Computed values

tetragonal Au₈Ag (No. 139); EAM (force field); K0: 160 GPa
trigonal Ga₇AlTe₃Se₅ (No. 156); rev-vdW-DF2; CBM effective mass: 0.08 m₀
orthorhombic Al₄ZrHfO₁₀ (No. 38); r²SCAN; E_f: -3.5 eV/atom
monoclinic AgCuSnTe₃ (No. 11), uniaxially strained by +1.6% along [100]; r²SCAN; unit-cell parameter a: 8.506 Å; lattice parameter b: 4.294 Å; c lattice constant: 8.840 Å; density: 6.940 g cm⁻³; nearest-neighbor distance averaged over all atoms: 2.790 Å; shortest bond length from Sn to its first coordination sphere: 2.993 Å
C19Cr2Fe3O19Sb2 (P-1); rVV10 (remark: doubtful: the cell isn't fully relaxed); calculated direct gap Eg,dir: 1.525 eV
monoclinic MgCd₂Sc₆In₃ (No. 12); PBEsol; average volume per atom: 22 Å³/atom
triclinic C₃H₆N₈ (No. 2); HISS (remark: doubtful); orientationally averaged effective hole mass (harmonic average): 2.675 m₀
CaAu5Si2 (Immm), +0.5% uniaxial strain along [010]; r²SCAN; maximum first-shell bond length around calcium: 3.842 Å; mean transverse strain ε_trans: -0.185 %